Ni3Si (Pm-3m), Cd_Si, chemical potentials bounded by the elemental phases or spontaneous vacancy formation, competing compounds not considered
functional: r2SCAN meta-GGA
remark: not checked against measurements
solution energy of Cd under Ni-rich conditions, relative to bulk Cd: 1.01 eV
solution energy of Cd under Si-rich conditions, relative to bulk Cd: 2.75 eV

hexagonal La2O3, C_O, net spin moment: 1 μB for charge +5, 0 μB for charge +4, metastable defect configuration for charge +5
functional: HSE06 + one-dimensional multiphonon theory
remark: it has rearranged away from the named sites; one charge is never the lowest (negative U); an unsure charge correction; the host also self-traps holes; other routes probably dominate; the repulsion is overstated; such values missed their lab check badly, and real capture can be far faster
direct MPE hole capture cross section at 300 K (initial charge +4): 4.8e-24 cm²
direct MPE hole capture cross section at 450 K (initial charge +4): 1.1e-22 cm²
hole trapping coefficient at 300 K via direct multiphonon emission, trap charge state +4 prior to capture: 3.7e-17 cm³/s
E_a of the hole-capture cross-section σ_p(T) around 300 K (initial charge state q = +4): 0.22 eV

TiSi2 (Cmcm), I at a vacancy trap on the Si sublattice, minimum-energy site among the crystallographically distinct Si positions
functional: r2SCAN meta-GGA
remark: not checked against measurements; the lowest interstitial has a host atom off its site, which may take a high barrier to reach; the small cell strains the interstitial, raising its energy; includes the vacancy's move to another kind of site
log10 of the vacancy concentration per host atom required to trap 50% of the I at 100 °C: -70.1
log10 of the vacancy concentration per host atom required to trap 50% of the I at 400 °C: -38.9
log10 of the vacancy concentration per host atom required to trap 50% of the I at 800 °C: -24.4

amorphous indium-zinc oxide (5:1 In:Zn), Zn atom (bonded to 4 O; 2.97 Å from the defect) at an O vacancy with one H 2.8 Å away (charge -1; as H on metal; the missing O was bonded to 2 In and 1 Zn; the metals nearest to the vacant site are In at 1.8 Å, Zn at 1.9 Å, In at 2.5 Å, Zn at 2.7 Å and In at 3.6 Å)
functional: LAK on r²SCAN geometries
remark: such values missed their lab check; a learned potential made the glass; it may ionize in a larger cell; metals trap two of the electrons, and in HSE06 such forms are almost never as stable as charge +1
nuclear quadrupole coupling constant C_Q of ⁶⁷Zn: 19.3 MHz

initially bare amorphous InGaZnO4, then modified (O replaced by 2 F: 3.4 per nm²), recoil ejection of GaF from the surface, kick along the outward normal to the group GaF as a whole with ligands that it shared with its neighbours, which has 2 Ga-O, 2 Ga-F and 1 F-Zn bonds to the surface and whose Ga lies 1.52 Å below the highest atom, 1.16 nm² cell at 0 K, one trajectory after a recoil of 14.89 eV, the departing fragment being the kicked atoms with any ligands that hung on them, less any that have broken away
functional: r²SCAN molecular dynamics
remark: a learned potential made the glass
F_restore on the departing fragment, t = 130.69 fs: -0.24 eV/Å

hydroxyl-terminated α-Al2O3(0001) (15.3 μ-OH/nm²), band of the C-C stretch of CH2 bonded to C and Ru (mixed with the C-C stretch of CH3 bonded to C; the lower in wavenumber of 2 such; one mode per cell) at the reacting site after the step Ru(dmbd)(CO)3 → Ru(dmbd)(CO)2* + CO (dmbd = 2,3-dimethylbutadiene), cell covering 1.4 square nanometres
functional: rev-vdW-DF2
remark: such values missed their lab check in r2SCAN+rVV10; the product may have lower forms
harmonic vibrational frequency: 1254 cm⁻¹

zero-bias junction of FE Hf0.5Zr0.5O2(001) (Pca2_1) with Ti-terminated TiN(111) on both sides, 8 cation planes thick, ordered alloy, rock-salt TiN strained to fit the film, abrupt single-domain model, polarization counted from cubic fluorite, polarized from bottom to top, with one O vacancy between cation planes 2 and 3 from the bottom, on a site that is fourfold in the bulk, one per 79 Å², neutral cell
functional: PBEsol on r²SCAN+rVV10 geometries
remark: not checked against measurements; the film became distorted at an interface
E_f(vacancy) (vs. O2 at 0 K, uncorrected): 6.09 eV

the reaction Al(CH3)3* → Al(CH3)2* + CH3* on Al/Sc-terminated Al3Sc(111) precovered with 3.0 (Cp) per nm², 2.03 nm² cell
functional: RPBE//rev-vdW-DF2
remark: the surface itself rearranges; may include a further rebuilding of the surface
reverse activation barrier from the separately adsorbed products: 1.22 eV
E_TS − E(gas-phase reactant): 1.69 eV

wurtzite AlN (P63mc), Re on Al's site, charge +2, spin 1, about C3v symmetry, nucleus: N with 3 Al at 1.96 Å and 1 Re at 1.97 Å, 1.97 Å from the atom with the most spin
functional: PBEsol on HSE06 geometries
isotropic ¹⁴N hfcc: -1.42 MHz
¹⁴N anisotropic hyperfine constant b (A∥ = a + 2b): -1.76 MHz
e²Qq/h (¹⁴N): 1.28 MHz
N↑ − N↓ in the atom's Voronoi cell: 0.138 electrons

surface reaction Si3H8_ad → SiH3SiHSiH3_ad + H_ad on Si-terminated WSi2(112) (tetragonal phase) in the presence of 14.5 coadsorbed F per nm², 1.24 nm² of surface per periodic cell
functional: r²SCAN+rVV10//rev-vdW-DF2
remark: the same calculation in rev-vdW-DF2 missed its lab check on clean surfaces' barriers; the surface itself rearranges; the layer rearranges into a lower form than its reference; the layer has a lower arrangement that the search missed; counts from the reactant's rearranged layer; the top may be too high, as its layer is in a higher form than the reactant's; may include a further rebuilding of the surface
activation barrier relative to the adsorbed reactant: 0.56 eV

amorphous indium-zinc oxide (2:1 In:Zn), Zn atom (bonded to 4 O; 2.52 Å from the defect) at interstitial H (charge -1; as a hydroxyl; nearest metals Zn at 2.5 Å, In at 2.5 Å, Zn at 2.5 Å, In at 2.9 Å and Zn at 3.1 Å)
functional: r2SCAN meta-GGA
remark: not checked against measurements; a learned potential made the glass; it may ionize in a larger cell; metals trap two of the electrons, and in HSE06 such forms are almost never as stable as charge +1; without the cell's charged background, about 0.2 eV higher per unit of positive charge; with the core hole its sign may differ
Zn 1s XPS binding energy shift (initial-state approximation) referenced to the mean of all Zn sites in the defect-free film: -0.05 eV
ΔE_B(Zn 1s, initial state) with respect to the same site in the defect-free cell: 0.42 eV

amorphous SiO2 slab bearing 4.1 OH per square nanometer of surface, band of the Si-O stretch of O bonded to Hf and Si (one mode per cell) at the reacting site before the step O-H* + (O)2Hf(NEtMe)2* → (O)3Hf(NEtMe)* + HNEtMe (earlier: Hf(NEtMe)4 binds at O-H and loses NEtMe as HNEtMe, then the grafted group loses NEtMe as HNEtMe to another O-H), cell covering 1.5 square nanometres
functional: DFT (PBEsol)
remark: not checked against measurements; one small patch, and a learned potential made the glass; rough, from few k-points
in-plane IR intensity per cell (x + y): 1100 km/mol

O_i point defect near the interface of a-HfO2 on a-InGaZn4O7, 1.6 Å into a-HfO2 from interface 2, q = +2: 1 O neighbours, q = -2: 1 Hf + 1 In + 2 Zn neighbours
functional: HSE06 hybrid DFT
remark: one site in one model; a metastable level; its depth differs with its charge; this method missed its lab check; includes rebonding
unrelaxed trap level (+1 → 0, initial-state geometry) above the valence band top of amorphous InGaZn4O7: 3.29 eV
E_rel (q: +1 → 0, after the vertical transition): 1.34 eV
unrelaxed trap level (0 → +1, initial-state geometry) above the valence band top of amorphous InGaZn4O7: 0.41 eV
E_rel (q: 0 → +1, after the vertical transition): 1.54 eV
configuration-coordinate difference ΔQ between the +1 and 0 charge states: 6.2 amu^½ Å

bare TiN(100), N atom (bonded to 2 C and Sn, and to Ti of the surface) of intact adsorbed Sn(NMe2)4, coverage 0.86 per nm²
functional: RPBE ΔSCF on r²SCAN+rVV10 geometries
remark: its lab check passed, but had no case like this; at best metastable, as a reacted form is lower
N 1s core-level binding energy relative to E_F (calibrated against one experimental peak): 399.61 eV
nitrogen 1s core-electron binding energy shift (ΔCEBE) from the same level in the substrate: 2.39 eV

BAs (F-43m) with Se on 3.12% of the As sites (1.1×10²¹ cm⁻³), periodic array of neutral dopants, at the undoped r2SCAN lattice, no spin-orbit coupling
functional: LAK on r²SCAN geometries
remark: not checked against measurements
impurity scattering potential for electrons (rms matrix element times cell volume) at q = 0.66 Å⁻¹ and 0.01 eV from the conduction band edge: 4 eV Å³

gas-phase Ir(Me-amd)(CO)2 + Cl -> Ir(CH3NC(CH2)NCH3)(CO)2 + HCl, Me-amd: N,N'-dimethylacetamidinate
functional: transition-state theory with Eckart tunneling on r²SCAN-D4//ωB97X-D3(BJ)
remark: not checked against measurements; overstated, as the saddle lies below the reactants; the pair may be trapped as a complex
base-10 logarithm of the limiting high-pressure rate constant k_∞ in cm³ molecule⁻¹ s⁻¹ at 100 °C: -9.4
base-10 logarithm of the limiting high-pressure rate constant k_∞ in cm³ molecule⁻¹ s⁻¹ at 200 °C: -9.4
base-10 logarithm of the limiting high-pressure rate constant k_∞ in cm³ molecule⁻¹ s⁻¹ at 300 °C: -9.3
base-10 logarithm of the limiting high-pressure rate constant k_∞ in cm³ molecule⁻¹ s⁻¹ at 400 °C: -9.3

bixbyite In2O3 (Ia-3), Ge_In–N_O pair, lowest-energy configuration for each charge state
functional: HSE06 hybrid DFT
remark: the supercell may bias an open shell's anisotropy; not checked against measurements
formation enthalpy change ΔH_f of the defect (q = +3, E_F = E_VBM) at -1.5% hydrostatic volumetric strain: 66 meV
formation enthalpy change ΔH_f of the defect (q = +3, E_F = E_VBM) at +1.5% hydrostatic volumetric strain: -74 meV
formation energy shift for q = +3 at E_F = E_V under -2% in-plane biaxial strain on (001), energetically preferred orientation: -46 meV
formation energy shift for q = +3 at E_F = E_V under +2% in-plane biaxial strain on (001), energetically preferred orientation: -159 meV
ΔE_form (-1% strain, uniaxial stress ∥ [110], q = +3, E_F at VBM, most stable orientation): -41 meV
ΔE_form (+1% strain, uniaxial stress ∥ [110], q = +3, E_F at VBM, most stable orientation): -74 meV

near-interface C_O plus H in an a-HfO2/a-In2O3 stack, d_int = 6.4 Å (in a-In2O3, from interface #1)
functional: r2SCAN meta-GGA
remark: one site in one model; one charge is only metastable; includes a wider rearrangement of the stack; an unsure charge correction; the same calculation in HSE06 missed its lab check
+7/+5 CTL referenced to the VBM of amorphous In2O3: 2.54 eV
+5/+4 CTL referenced to the VBM of amorphous In2O3: 5.53 eV

Ir(acac)(CO)2* → Ir(acac)(CO)* + CO* on Ir(111) with 7.4 O per nm² preadsorbed, 1.61 nm² cell, acac: acetylacetonate
functional: harmonic transition-state theory on rev-vdW-DF2
remark: this method missed its lab check on clean surfaces' barriers; may be too fast, as any rise to the separated fragments isn't counted
log₁₀ of the forward rate constant k_f (s⁻¹) at 200 °C: 6.9
log₁₀ of the forward rate constant k_f (s⁻¹) at 300 °C: 7.9
log₁₀ of the forward rate constant k_f (s⁻¹) at 400 °C: 8.6
base-10 logarithm of the reaction probability per incident gas molecule at 300 °C, if not blocked by the layer: 0.0

amorphous indium-gallium oxide (2:1 In:Ga), In atom (bonded to 6 O; 2.30 Å from the defect) at an O vacancy (charge +2; the missing O was bonded to 4 In; nearest metals In at 2.3 Å, In at 2.4 Å, In at 2.5 Å, In at 2.8 Å and In at 3.0 Å)
functional: r2SCAN meta-GGA
remark: not checked against measurements; a learned potential made the glass; without the cell's charged background, about 0.2 eV higher per unit of positive charge; with the core hole its sign may differ
In 1s XPS binding energy shift (initial-state approximation) referenced to the mean of all In sites in the defect-free film: 0.34 eV
ΔE_B(In 1s, initial state) with respect to the same site in the defect-free cell: 0.41 eV

(010)-oriented β-Ga2O3 with a hydroxylated surface (terminal OH: 5.8 × 10¹⁴ cm⁻², bridging OH: 5.8 × 10¹⁴ cm⁻²), C atom (in C9H17N2Zr; bonded to 3 H and N; one of 4 alike) of the adsorbed product of the step O-H* + ZrCp(NMe2)3 → O-Zr(C5H5)(NMe2)2* + HNMe2, at a coverage of 0.73/nm²
functional: r²SCAN ΔSCF on r²SCAN+rVV10 geometries
remark: not checked against measurements; the product may have lower forms
C 1s XPS peak shift on the binding-energy scale, referenced to the C site bonded to 3 H and N in the gas-phase ZrCp(NMe2)3 precursor: -0.46 eV
initial-state part of the C 1s shift (relative to C bonded to 3 H and N in gaseous ZrCp(NMe2)3): 0.43 eV
final-state contribution to the C 1s core-level binding-energy shift relative to C bonded to 3 H and N in gas-phase ZrCp(NMe2)3: -0.89 eV

4H-SiC (P63mc), Si on C's site next to vanadium (V, which isn't a vacancy) on Si's site, 4H polytype, charge +2, spin 1/2, on the hexagonal site of C and the hexagonal site of Si, about Cs symmetry, nucleus: Si with 3 C at 1.77 to 1.92 Å and 1 V at 2.17 Å, 2.17 Å from the atom with the most spin, mean of 3 alike
functional: HSE06 hybrid DFT
remark: the isotropic part lacks core polarization
eigenvalue of A(²⁹Si) closest to zero: 38.3 MHz
middle principal silicon-29 HFC value by magnitude: 40.8 MHz
largest-magnitude principal value of the ²⁹Si hyperfine tensor: 52.2 MHz

H2* + I* → HI* + H* on Mo(321) (6.3 I/nm² precoverage), 1.11 nm² of surface per periodic cell
functional: RPBE//rev-vdW-DF2
remark: an adsorbed state may be short-lived; only an estimate, as no saddle converged
activation energy E_a (reference: reactants adsorbed separately): 1.70 eV
reverse activation barrier from the separately adsorbed products: 0.87 eV

CpTa(CO)4 + HCl gas-phase protolysis to TaCl(CO)4 + CpH
functional: transition-state theory with Eckart tunneling on ωB97M-V//ωB97X-D3(BJ)
remark: this method missed its lab check on rates
log10 of the ratio of reaction rate to collision rate at 100 °C in the high-pressure limit: -26.3
log10 of the ratio of reaction rate to collision rate at 200 °C in the high-pressure limit: -21.6
log10 of the ratio of reaction rate to collision rate at 300 °C in the high-pressure limit: -18.6
log10 of the ratio of reaction rate to collision rate at 400 °C in the high-pressure limit: -16.4